1. BaTa2Se3S3 [Cm]: r²SCAN (remark: doubtful) hole effective mass mh* harmonically averaged over directions 0.921 m0
2. Rh6CuNiAl4 [I4/mmm]: TM (remark: doubtful: it includes the strain energy of another functional's geometry) ΔEf -0.70 eV atom⁻¹